Computed values

Within PBEsol ΔSCF on r2SCAN+rVV10 geometries, an O atom (bonded to C, and to Zr of the surface) of intact adsorbed EtCOOH on bare (-111) surface of monoclinic ZrO₂ (coverage 0.75 per nm²) (remark: not checked against measurements; at best metastable, as a reacted form is lower; a bond of the surface opens) is found to have an O 1s core-level shift vs. gas-phase propionic acid (O bonded to C) of -1.84 eV.

Within LAK on r2SCAN geometries, an O atom (bonded to 3 In and 1 Ga; 3.19 Å from the defect) at interstitial H (charge +1; as a hydroxyl; nearest metals In at 2.5 Å, In at 2.6 Å, In at 2.7 Å, In at 2.7 Å and Ga at 3.2 Å) in a-In-Ga-O (cation ratio In:Ga = 2:1) (remark: such values missed their lab check; a learned potential made the glass) is found to have a ¹⁷O NMR quadrupolar coupling parameter C_Q of 3.74 MHz.

Cleavage on the (0001) plane of NbSi2 (P6222) (C40 structure, cut between atomic planes 2.19 Å apart, with Nb and Si outermost on both sides) was studied in r²SCAN (remark: not checked against measurements; r2SCAN probably overstates the clean faces' magnetism), where its ideal work of separation to form two surfaces relaxed with (1×1) periodicity equals 4.79 J/m^2, its rigid decohesion energy (sum over both surfaces, no relaxation) equals 4.91 J/m^2, its σ_max of the rigid traction–separation curve equals 37.0 GPa, its opening δ at σ_max equals 0.54 Å and its rigid decohesion energy per bond crossing the cleavage plane equals 1.02 eV.

Within HSE, ruthenium at the aluminum position in w-AlN (charge 0, spin 1/2, about C1 symmetry, nucleus: Al with 4 N at 1.88 to 1.89 Å, 3.15 Å from the atom with the most spin) is found to have an aluminum-27 nuclear quadrupole coupling eQV_zz/h of -1.71 MHz, a η of 0.20, a ∫(ρ↑ − ρ↓) dV over the atom's Voronoi cell of 0.007 electrons, a PAW-sphere s spin population of the atom of 0.002 electrons, an integrated p spin density inside the atomic PAW sphere of 0.001 electrons and a d-projected spin magnetization within the atom's PAW sphere of 0.001 electrons.

The In PKA in ordered In₀.₅Ga₀.₅As (CuAu-ordered zinc blende structure, bonded to 4 As, 144-atom cell at 0 K, kicked along [1 0.68 -0.52], 62° from pointing at a bonded neighbour, on a line that passes 1.3 Å from the As atom 4.7 Å ahead, one trajectory after a recoil of 10.9 eV) was studied in r2SCAN molecular dynamics, where its PKA displacement at t = 75.52 fs equals 2.66 Å, its PKA displacement at t = 116.37 fs equals 3.33 Å, its PKA displacement at t = 168.87 fs equals 3.78 Å, its PKA displacement at t = 251.37 fs equals 4.18 Å, its PKA displacement at t = 371.37 fs equals 4.43 Å and its PKA displacement at t = 558.87 fs equals 5.18 Å.

An O atom (bonded to 3 In and 1 Ga; 2.75 Å from the defect) at an O vacancy holding two H (charge +2; as one H on metal and a hydroxyl; the missing O was bonded to 2 Ga; nearest metals Ga at 1.8 Å, Ga at 2.0 Å, Ga at 2.7 Å, In at 3.3 Å and In at 3.5 Å) in a-In-Ga-O (cation ratio In:Ga = 1:2) was studied in r²SCAN (remark: such values missed their lab check; a learned potential made the glass), where its ¹⁷O NMR quadrupolar coupling parameter C_Q equals 3.46 MHz and its quadrupole asymmetry parameter η equals 0.32.

Within r2SCAN+rVV10, the etch step (*O)SiF3 + CH3F(g) → *OCH3 + SiF4(g) (CH3F breaking the last Si-O back bond; once the site has reacted with 1 HF) on α-quartz SiO₂(0001) with a silanol number of 9.7 OH/nm² (all geminal) (1.44 nm² cell) (remark: not checked against measurements; a better way to the gas may need less; other bonds change too) is found to have a desorption energy E_des of the volatile product of 0.29 eV.

Li interstitial at the 90° Shockley partial dislocation in cubic C (Fd-3m) (Burgers vector 1/6⟨112⟩, line along ⟨110⟩, glide plane (111), core structure: glide set, with the double-period reconstruction, one defect per 10.1 Å of line) was studied in dielectric-dependent r2SCAN hybrid on r2SCAN geometries (remark: the same calculation in r2SCAN missed its lab check in Si), where its Eb to the dislocation (q = +1, Eb > 0 attractive) equals 2.44 eV.

The band of the C-H stretch of CH3 bonded to N (the lower in wavenumber of 2 such; one mode per cell) at the reacting site after the step SiMe3(NMe2) → SiMe3* + NMe2* on bare Al(111) surface (1.1 nm² cell) was studied in r2SCAN+rVV10 (remark: such values missed their lab check in r2SCAN+rVV10; the product may have lower forms), where its harmonic vibrational frequency equals 2907 cm⁻¹, its Morse estimate of the anharmonic vibrational wave number equals 2772 cm⁻¹ and its ν̃_harm with H replaced by ²H equals 2093 cm⁻¹.

a regular Si-Si bond near the interface of SiO2 on Si(001) (model 2) (1.9 Å into the Si from interface 1, total charge 0, reaction: Si-Si + NH3 → Si-NH2 + H-Si) was studied in RPBE (remark: one path at one site in one model; an end point may not be fully relaxed; not checked against measurements), where its formation energy of the final state from the neutral site and gas-phase NH₃ equals 0.88 eV.

Within LAK with a full core hole on r2SCAN geometries, the mean spectrum of 8 random O atoms in a-In-Zn-O (cation ratio In:Zn = 1:2) (defect-free, quenched sample 3, 1 eV broadening, energy scale calibrated to ZnO's measured peak) (remark: such values missed their lab check; a learned potential made the glass) is found to have an O K-edge absorption onset at a cross section of 0.25 Mb of 531.73 eV, an absorption-weighted mean photon energy ⟨E⟩ at the O K edge from 528 to 548 eV of 538.55 eV and an O K-edge absorption peak energy (single peak) of 534.2 eV.

W at the Cu(111)/Ru(0001) coincidence interface (one solute atom per 0.72 nm², matched at 13:12 surface cells, rotated by 16.1°, Ru strained by -2.7% and -2.7%) was studied in RPBE (remark: the same calculation in r2SCAN missed its lab check; an idealized interface, with no sites tried inside the Ru; the conductor would break within itself first), where its Rice-Wang ΔW_sep per solute, solute retained on the cleaved Ru surface (< 0 embrittling) equals 0.94 eV.

A freestanding [110]-oriented nanowire, 0.77 nm in diameter, of cubic AuAl₂ (Fm-3m) (11 atoms per repeat, as Al7Au4, 300 K, current along the wire, by projection on atomic spheres) was studied in r²SCAN, where its fraction of the ballistic conductance carried by undercoordinated atoms equals 96.0 %.

A complex of a fluorine interstitial defect and silicon on the carbon site in 4H-SiC (P6₃mc) (on the quasi-cubic site of C, net spin 1 μB at charge +2 and 0 μB at charge +1, in a metastable form at charge +1) was studied in HSE (remark: one charge is never the lowest (negative U); such energies were too low in their lab check), where its classical (Franck-Condon) emission energy for radiative electron capture at charge +2 equals 2.04 eV and its Franck-Condon photoionization energy for hole release from charge +2 equals 1.10 eV.

wurtzite AlN with O on 6.25% of the anion sites and compensating vacancies on 2.08% of the cation sites ((0001) film at +2% biaxial strain, Al47N45O3 cell, uniform polarization reversal through the layered hexagonal structure) was studied in r²SCAN (remark: not checked against measurements), where its polarization switching barrier equals 267.9 meV per formula unit and its end-point energy difference of the switching path (final minus initial) at fixed dopant arrangement equals 0.0 meV per formula unit.

the aqueous oxidation of the Si-Si bond of Si(OH)3-SiH2CH3 (a cluster model of carbon-doped silicon) by HO2⁻ (3 further explicit waters, etchant at 1 mol/L, multistep oxidation) was studied in LC-ωPBE-D3(BJ)/SMD//B3LYP-D4 (remark: this method missed its lab check), where its overall free-energy barrier ΔG‡ (25 °C, largest climb from the reactants or any earlier minimum) equals 63.5 kJ mol⁻¹ and its log10(k_Eyring/s⁻¹) per bond at 25 °C with 1 mol/L etchant equals 1.7.

HfO₂:(Si,Ti) in the polar Pca2₁ phase, on 3.12% and 3.12% of cation sites respectively (stress-free, one quasi-random Hf30SiTiO64 cell, lowest unconstrained path found for polarization reversal in 32 formula units) was studied in r2SCAN+rVV10 (remark: not checked against measurements), where its polarization switching barrier equals 33.4 meV per formula unit.

Within r2SCAN with HSE06 band edges, iron at the magnesium position in orthorhombic ordered Mg₀.₅Zn₀.₅O (Pmc2₁) (an ordered alloy) (remark: this method missed its lab check on levels) is found to have an E_ZPL (hole capture, initial charge 0) of 3.30 eV, a relaxation energy for hole capture in charge state 0 of 0.91 eV, a mean phonon energy Eph for capture of a hole by the 0 charge state of 65 meV, a lower-bound estimate of the Huang–Rhys parameter S for hole trapping in charge state 0 of 14.0, a crossing-point barrier for nonradiative multiphonon hole capture by the center in charge state 0 of 1.56 eV and an emission linewidth at room temperature for hole capture by the 0 charge state of 0.62 eV.

Si₃H₈* → SiH₃SiH₂SiH₂* + H* on Si-terminated C54-TiSi₂(111) with preadsorbed N(CH₃)₂ at 3.7 nm⁻² (1.36 nm² cell) was studied in harmonic transition-state theory on r2SCAN+rVV10//rev-vdW-DF2 (remark: the same calculation in rev-vdW-DF2 missed its lab check on clean surfaces' barriers; the layer rearranges into a higher form than its reference, and a lower one may exist; an adsorbed state may be short-lived; the surface itself rearranges), where its common logarithm of the rate constant of the back reaction in s⁻¹ per site, at 300 °C and unit coverages equals 2.6.

An In atom (bonded to 6 O; 3.72 Å from the defect) at an O vacancy (charge 0; the missing O was bonded to 4 In; nearest metals In at 1.7 Å, In at 2.2 Å, In at 2.4 Å, In at 2.8 Å and In at 3.3 Å) in amorphous In-Ga oxide (In:Ga = 3:1) was studied in r²SCAN (remark: not checked against measurements; a learned potential made the glass; it may ionize in a larger cell; with the core hole its sign may differ), where its In 1s binding energy shift in the initial-state approximation, relative to the In mean in the pristine film equals -0.02 eV and its initial-state indium 1s core-electron binding energy minus that of the same atom without the defect equals 0.06 eV.

Within harmonic transition-state theory on optB88-vdW//rev-vdW-DF2, the reaction Ru(acac)3* → Ru(CH3C(O)CHC(CH2)O)(acac)2* + H* on Al/Ru-terminated RuAl(110) (acac: acetylacetonate) (remark: the same calculation in rev-vdW-DF2 missed its lab check on barriers; the barrier may be far too high, as the path may not begin at the reactant's lowest pose) is found to have a decadic logarithm of the forward rate coefficient in s⁻¹ at 200 °C of 8.8, a decadic logarithm of the forward rate coefficient in s⁻¹ at 300 °C of 9.4, a decadic logarithm of the forward rate coefficient in s⁻¹ at 400 °C of 9.8, a common logarithm of the rate constant of the back reaction in s⁻¹ per site, at 300 °C and unit coverages of 5.4 and a log10 of the reaction probability per incident gas molecule at 300 °C of 0.0.

A complex of silicon at the gallium position and beryllium at the gallium position in β-Ga₂O₃ (charge +1, spin 1/2, on the Ga site with 4 O at a mean 1.84 Å and the Ga site with 4 O at a mean 1.84 Å, about Cs symmetry, nucleus: Si with 4 O at 1.64 to 1.65 Å, part of the defect, 3.22 Å from the atom with the most spin) was studied in PBEsol on HSE06 geometries (remark: the isotropic part lacks core polarization), where its isotropic part of the ²⁹Si hyperfine tensor equals 0.84 MHz and its ²⁹Si anisotropic hyperfine parameter b (with A∥ = a + 2b) equals -0.36 MHz.

Within r²SCAN, an O atom (bonded to 1 In and 3 Zn; 2.81 Å from the defect) at an O vacancy with one H 4.8 Å away (charge -1; as H on metal; the missing O was bonded to 1 In and 2 Zn; the metals nearest to the vacant site are In at 1.4 Å, Zn at 2.0 Å, Zn at 2.5 Å, Zn at 3.1 Å and Zn at 3.3 Å) in amorphous In-Ga-Zn-O (In:Ga:Zn = 1:1:2) (remark: not checked against measurements; a learned potential made the glass; metals trap two of the electrons, and in HSE06 such forms are almost never as stable as charge +1; without the cell's charged background, about 0.2 eV higher per unit of positive charge; with the core hole its sign may differ) is found to have an O 1s binding energy shift in the initial-state approximation, relative to the O mean in the pristine film of 0.40 eV and an initial-state oxygen 1s core-electron binding energy minus that of the same atom without the defect of -0.03 eV.

Within TASK on r2SCAN geometries, BAs (F-43m) at 6.25% Be occupancy of the B site (2.3×10²¹ Be atoms per cm³) (periodic array of neutral dopants, at the undoped r2SCAN lattice, no spin-orbit coupling) (remark: not checked against measurements) is found to have an impurity potential seen by holes 0.52 eV from EV at a crystal momentum transfer of 0.93 Å⁻¹ (rms matrix element × V_cell) of 78 eV Å³.

Within HSE06 ΔSCF on r2SCAN+rVV10 geometries, a Si atom (in a molecule with no bond to the surface; bonded to 2 H and 2 N) of intact adsorbed SiH2(NEt2)2 on hydroxyl-covered (0001) face of alpha-Al₂O₃ bearing 15.3 bridged OH groups per square nanometre (coverage 0.73 per nm²) (remark: not checked against measurements) is found to have a Si 2p3/2 core-level binding-energy shift relative to Si bonded to 2 H and 2 N in gaseous SiH2(NEt2)2 of -0.77 eV.

Within HSE, a complex of a vacancy on the phosphorus sublattice and tellurium at the phosphorus position in zinc-blende GaP (charge +1, spin 1/2, about C1 symmetry, nucleus: P with 4 Ga at 2.35 to 2.36 Å, 5.91 Å from the atom with the most spin) (remark: this charge is never the stable one; the isotropic part lacks core polarization) is found to have a weakest principal phosphorus-31 hyperfine coupling of 83.1 MHz, a ³¹P A-tensor principal component of second-largest magnitude of 84.4 MHz and a largest-magnitude principal value of the ³¹P hyperfine tensor of 114 MHz.

Within DD-PBE0 on HSE06 geometries, S on O's site in wurtzite ZnO (P63mc) (charge +1, spin 1/2, about C1 symmetry, nucleus: Zn with 3 O at 1.93 to 1.94 Å and 1 S at 2.28 Å, 2.28 Å from the atom with the most spin, the lower in isotropic coupling's size of 2 such) (remark: this charge is never the stable one; not fully relaxed; probably depends on the cell's size; sensitive to the k-mesh) is found to have a quadrupole coupling constant of ⁶⁷Zn of 24.8 MHz and a ∫(ρ↑ − ρ↓) dV over the atom's Voronoi cell of 0.027 electrons.

Vacancy-mediated germanium diffusion in trigonal Ni₂Al₃ (P-3m1) (on Al's site, paired with a vacancy of Al, rich limits set by the pure elements or spontaneous vacancies, ignoring other compounds) was studied in PBEsol on r2SCAN geometries (remark: the same calculation in r2SCAN missed its lab check; an upper bound; diffusion in real samples may be far faster), where its Q with thermal equilibrium vacancies (Ni-rich limit) equals 2.64 eV and its Q with thermal equilibrium vacancies (Al-rich limit) equals 3.67 eV.

an O vacancy with added N near the interface of monoclinic HfO2(001) on amorphous SiO2 (0.8 Å into the monoclinic HfO2 from interface 2) was studied in HSE (remark: one site in one model; the passivant doesn't stay bonded at the defect; this method missed its lab check), where its Fermi contact coupling of 14N at the atom carrying the most spin, charge state +4 equals 37.1 MHz.

Within ωB97X-D3(BJ), the gas-phase protolysis AlH(CH3)F + HF → AlHF2 + CH4 is found to have a ΔS‡(298 K, 1 bar) relative to separated reactants on the singlet surface of -141.9 J/(mol K) and a zero-point vibrational energy contribution to the enthalpy of activation from separated reactants along the singlet path of 3.7 kJ mol⁻¹.

the gas-phase dissociative electron attachment e⁻ + SeMePh → SePh + CH3⁻ was studied in ωB97M-V//ωB97X-D3(BJ) (remark: not checked against measurements), where its thermochemical threshold at 0 K equals 2.42 eV.

Within r²SCAN, an H atom (of a hydroxyl; nearest O at 0.984 and 1.83 Å; its O has Ga at 1.85 Å (which has 4 O), Zn at 1.97 Å (4 O)) at interstitial H (charge +1; as a hydroxyl; nearest metals Ga at 2.4 Å, Zn at 2.5 Å, Ga at 2.6 Å, Zn at 3.1 Å and Zn at 3.1 Å) in a-Ga-Zn-O (cation ratio Ga:Zn = 1:1) (remark: such values missed their lab check, which had only other elements; a learned potential made the glass; includes a lasting rearrangement of the glass) is found to have a ²H NMR quadrupolar coupling parameter C_Q of 0.232 MHz and a quadrupole asymmetry parameter η of 0.08.